Calculated properties

With rev-vdW-DF2//r2SCAN+rVV10, we obtain for the etch step (*N)(*O)2SiF + HCl(g) → (*O)2SiClF···*NH (HCl adding across the Si-N back bond) on a-Si2N2O slab carrying 1.7 NH2, 3.4 OH and 3.4 NH per nm² of surface (at the Si that starts bonded to F at 1.59, O at 1.62, O at 1.62 and N at 1.70 Å, 1.18 nm² cell) (remark: not checked against measurements; one patch of a glass that a learned potential made; one site of one small amorphous model; the surface is metastable, as it has a lower form) a net energy change from non-interacting reactants to product at the preferred site among those tested of -0.28 eV. Calculations on the reaction SiCl3* + H* → SiCl2* + HCl(g) (elimination from an adsorbed fragment; the group's Cl leaves with the other site's H, and its Si atom bonds to that site) at the two atoms of one dimer (Ge-SiCl3 and Ge-H) on otherwise hydrogen-terminated Ge(001) 2x1 surface (2.56 nm² surface cell) with rev-vdW-DF2//r2SCAN+rVV10 (remark: not checked against measurements) yield a reaction energy to the separated products of 1.94 eV, a pre-desorption reaction energy (to adsorbed products) of 1.70 eV and a product desorption energy of 0.24 eV. Calculations on the reaction Si3H8* + Br* → SiH3SiH2SiH2* + HBr* on Si-terminated hexagonal MoSi2(10-11) with RPBE//rev-vdW-DF2 (remark: not checked against measurements; the surface itself rearranges; a bond is so stretched that an adsorbate may be little more than its pieces) yield a reaction energy for separately adsorbed reactants and products of 0.57 eV. Calculations on the reaction CH3CHO* → CH3CO* + H* on Pt(111) with optB88-vdW//rev-vdW-DF2 (remark: not checked against measurements) yield a reaction energy for separately adsorbed reactants and products of -0.81 eV. With RPBE//rev-vdW-DF2, we obtain for the cleavage of the N,N'-dimethylacetamidinate ligand from adsorbed AlH(Me-amd) on Al/Ru-terminated RuAl(110) (both fragments remaining adsorbed) (Me-amd: N,N'-dimethylacetamidinate) (remark: this method puts whole depositions too far uphill) a reaction energy for separately adsorbed reactants and products of 1.30 eV. With rev-vdW-DF2//r2SCAN+rVV10, we obtain for the ligand transfer Cl* + Zn(C2H5)2 → C2H5* + ZnCl(C2H5), which hands C2H5 to a top Hf atom (originally bonded to 4 O and 3 Cl) on chlorinated monoclinic HfO2(-111) surface at a Cl coverage of 9.2 nm⁻² (1.31 nm² surface cell) (remark: not checked against measurements; a far lower form of the product probably exists; includes the strain of a crowded layer; the product has a lower form) a ΔE (separated reactants → separated products) of 0.82 eV. Calculations on the etch step HBr(g) → Br (held as an anion, near the surface but with no covalent bond to it) + H (on 1 O) (HBr splitting its H-Br bond, starting over In and O) on hydroxylated bixbyite In2O3(111), with 3.4 bridging OH per nm² (1.78 nm² cell) with HSE06-D3(BJ)//r2SCAN+rVV10 (remark: not checked against measurements) yield an energy of the product state with respect to the non-interacting reactants of -1.99 eV and an energy of the same dissociation relative to the separated reactants, product in its lowest-energy structure found even if bonded otherwise than in the equation of -2.27 eV. With RPBE//r2SCAN+rVV10, we obtain for the reaction SiH2(g) → SiH2* (addition to dangling bonds; one Si atom bonds to the bare site) at a bare C atom on otherwise hydrogen-terminated diamond(111) (next to an H-covered C atom, in-plane cell area 0.88 nm²) (remark: not checked against measurements; a structure isn't fully relaxed) an overall reaction energy, from the separated reactants to the product of -1.86 eV. Calculations on the reaction Ti(CH3NCH2)(N(CH3)2)3* → Ti(N(CH3)2)3* + CH3NCH2* on Si/Ti-terminated C54-TiSi2(131) (axes a < b < c) with RPBE//rev-vdW-DF2 (remark: this method puts whole depositions too far uphill) yield a reaction energy for separately adsorbed reactants and products of -1.54 eV. With rev-vdW-DF2, we obtain for the decomposition of surface-bound H2O to surface-bound OH and H on Ru(0001) with 2.0 coadsorbed CH2CHCHCH2 per nm² (surface cell area 1.02 nm²) (remark: not checked against measurements) a reaction energy for separately adsorbed reactants and products of -0.54 eV. With optB88-vdW//rev-vdW-DF2, we obtain for Ir(C2H4)(a) → Ir(a) + C2H4(a) on the (100) face of iridium (remark: this method puts whole depositions too far uphill) a reaction energy for separately adsorbed reactants and products of 0.24 eV. With optB88-vdW//rev-vdW-DF2, we obtain for the reaction Hf(NH3)I3* → Hf(NH3)I2* + I* on Hf/N-terminated HfN(100) (remark: this method puts whole depositions too far uphill) a reaction energy for separately adsorbed reactants and products of 0.05 eV.